Calculated properties

Task: estimate the r2SCAN+rVV10//rev-vdW-DF2 result for *CH₂C(O)CHC(O)O + *O → *CHC(O)CHC(O)O + *OH on Pt(111) (remark: not checked against measurements).
Answer: reaction energy relative to isolated adsorbed species, without coadsorbate interactions 0.33 eV

Q: What does HSE06 on r2SCAN geometries give for Cl_S-doped cubic ZnS (F-43m) at 3.12% S-site occupancy (8.0×10^20 cm^-3) (periodic charge-neutral doping, pristine r2SCAN lattice constants, SOC not included) (remark: not checked against measurements)?
A: The electron–dopant scattering potential (rms matrix element × cell volume) for states 0.58 Å⁻¹ apart and 1.17 eV from the band edge is 47 eV Å³.

Q: What does ωB97M-V on a saddle from the learned potential OrbMol-v2 give for the abstraction TaBr₅(g) + GeH₃(g) → TaBr₄(g) + GeH₃Br(g) (remark: not checked against measurements; DFT didn't confirm this saddle; strong spin-orbit coupling is left out)?
A: The relative electronic energy of the doublet TS (separated reactants = 0) is -55.9 kJ/mol.

Q: What does PBEsol ΔSCF on r2SCAN+rVV10 geometries give for a surface Mo atom (bonded to O and 10 Mo, and to Cl of the adsorbate; 1.1 Å below the adsorbate-free surface's top heavy atom) beside intact adsorbed MoOCl4 on Mo(110), with half a layer of O in threefold hollows (2×1) (coverage 0.89 per nm²) (remark: its lab check passed, but had no case like this; partly dissociated, with a bond stretched by over 18%; at best metastable, as a reacted form is lower)?
A: The BE(Mo 3d5/2) relative to the Fermi edge with single-line experimental calibration is 228.15 eV and the Mo 3d5/2 BE shift from the substrate signal is 0.25 eV.

Q: What does PBEsol give for Sc/Mo co-substituted anatase TiO₂ with 2 Sc and 1 Mo on the Ti sublattice per 16 f.u. (lowest-energy config. found, stress σ = 0) (remark: the same calculation in r2SCAN+rVV10 missed its lab check; the rutile cell can't hold a distortion that may lower it; these methods wrongly put other TiO2 phases below rutile)?
A: The relative energy (rutile = 0) is -53.0 meV per formula unit.

Q: What does r2SCAN give for C on N's site next to Sc on Al's site in wurtzite AlN (space group P63mc) (charge +3, C1 symmetry, local vibrational mode: the only one, mainly a stretch of N-C)?
A: The wave number within the harmonic approximation is 1154 cm⁻¹, the harmonic LVM frequency (defect carbon as ¹³C instead of ¹²C) is 1129 cm⁻¹ and the harmonic LVM frequency for ¹⁵N instead of ¹⁴N at one nitrogen located 1.38 Å from the defect carbon is 1138 cm⁻¹.

Task: estimate the r2SCAN+rVV10 result for a single Ta atom adsorbed at the B step edge (triangular microfacet) of Ru(0001) (remark: this method missed its lab check on barriers; the program warned about an electronic state; the slab's magnetism may be an artefact).
Answer: terrace hopping barrier, upper terrace 0.529 eV, Ea for step descent by hopping (initial state at the upper step edge) 0.492 eV and push-out barrier for step descent, from the upper edge 0.477 eV

Task: estimate the transition-state theory with Eckart tunneling on ωB97M-V//ωB97X-D3(BJ) result for the abstraction Al(C₂H₅)₃(g) + CF₃(g) → Al(CH₃CH)(C₂H₅)₂(g) + CHF₃(g).
Answer: base-10 logarithm of the limiting high-pressure rate constant k∞ in cm³ molecule⁻¹ s⁻¹ at 100 °C -16.1, base-10 logarithm of the limiting high-pressure rate constant k∞ in cm³ molecule⁻¹ s⁻¹ at 200 °C -15.7, base-10 logarithm of the limiting high-pressure rate constant k∞ in cm³ molecule⁻¹ s⁻¹ at 300 °C -15.5 and base-10 logarithm of the limiting high-pressure rate constant k∞ in cm³ molecule⁻¹ s⁻¹ at 400 °C -15.2

Task: estimate the r2SCAN on r2SCAN+rVV10 geometries result for a C atom (in C2H6N; bonded to 3 H and N; one of 2 alike) of the adsorbed product of the step W(NtBu)2(NMe2)2 → W(NtBu)2(NMe2)* + NMe2* on bare, unpassivated (100) TiN (adsorption density 0.86 nm⁻²) (remark: the product may have lower forms).
Answer: ground-state partial charge on C from Bader analysis 0.35 e and full span of initial-state C 1s XPS shifts within the set of like atoms (highest − lowest) 0.25 eV

Task: estimate the r2SCAN on HSE06 geometries result for N at the O position adjacent to F at the O position in magnesia (space group Fm3̄m, #225) (charge +1, spin 1/2, about C2 symmetry, nucleus: O with 6 Mg at 2.09 to 2.12 Å, 2.97 Å from the atom with the most spin, mean of 2 alike) (remark: in a test radical the isotropic part was over 25% off the all-electron value).
Answer: isotropic hyperfine interaction with the oxygen-17 nucleus -7.78 MHz and ¹⁷O anisotropic HFCC A_aniso (A∥ = A_iso + 2A_aniso) -5.47 MHz

Q: What does r2SCAN on HSE06 geometries give for Tc at the Si position in quartz (silicon dioxide) (space group P3₂21, #154) (charge -1, spin 2, about C2 symmetry, nucleus: O with 2 Si at 1.60 to 1.62 Å, 3.54 Å from the atom with the most spin, mean of 2 alike) (remark: in a test radical the isotropic part was over 25% off the all-electron value)?
A: The isotropic hyperfine interaction with the oxygen-17 nucleus is -0.58 MHz and the ¹⁷O anisotropic HFCC A_aniso (A∥ = A_iso + 2A_aniso) is -0.22 MHz.

Q: What does HSE06 give for a Si dangling bond (backed by two Si and one Ge, a model of the Pb1 centre) near the interface of SiO₂/Si₀.₇₅Ge₀.₂₅(001) strained to Si (1.0 Å into the Si0.75Ge0.25 from interface 1, total charge 0, reaction: Si-F + H2O → Si-OH + HF) (remark: one path at one site in one model; not checked against measurements)?
A: The relative energy of the initial configuration (zero: neutral passivated defect alone + gaseous H₂O) is 0.05 eV and the final-state energy relative to the isolated neutral passivated site and gas-phase H₂O is 0.40 eV.

Task: estimate the r2SCAN+rVV10 on rev-vdW-DF2 geometries result for an ordered monolayer of the amine C12H27N (R-NH2 → RNH2*, R = dodecyl) on unmodified aluminum (111) (molecular coverage 4.84 nm⁻², 1 per periodic cell) (remark: not checked against measurements; a thicker slab binds a little more weakly).
Answer: ΔE_rxn per molecule (vs uncoated surface + gas, negative if favourable) -1.52 eV

Q: What does RPBE on rescaled r2SCAN geometries give for the S interstitial in tantalum monocarbide (space group Fm3̄m, #225) (lowest-energy site, kick-out configuration with S on the C site, S coordinated by 1 C and 6 Ta, host C displaced from lattice sites, S from H₂S releasing H₂) (remark: not checked against measurements; the small cell strains the interstitial, raising its energy)?
A: The E_sol (no ZPE) is 7.33 eV and the impurity solution energy after r2SCAN zero-point correction is 7.27 eV.

Task: estimate the r2SCAN result for orthorhombic Pca2₁ Hf₀.₅Zr₀.₅O₂ (epitaxial constraint: polar phase (011), biaxial strain +2%, orientation of lowest energy for this phase, 1 SQS, Hf₁₆Zr₁₆O₆₄) (remark: not checked against measurements).
Answer: shortest axis of the pseudocubic unit cell 5.058 Å, intermediate pseudocubic lattice parameter 5.099 Å and longest pseudocubic lattice constant 5.372 Å

Task: estimate the LDA result for perovskite-type NaTaO₃ ((110) film at +2% biaxial strain, space group Pna21, pseudocubic axes a ≤ b, single domain at 0 K and fixed strain) (remark: the same calculation in r2SCAN+rVV10 missed its lab check; functionals disagree on how polar it is; the cell is polar, so this may be a frozen ferroelectric's response; the soft mode is very sensitive to the pseudopotentials).
Answer: out-of-plane dielectric constant between fields of ±1 MV/cm 93.9, field-induced polarization perpendicular to the film at 1 MV/cm 8.22 μC cm⁻² and energy stored per unit volume at a through-thickness field of 1 MV/cm 4.02 J/cm³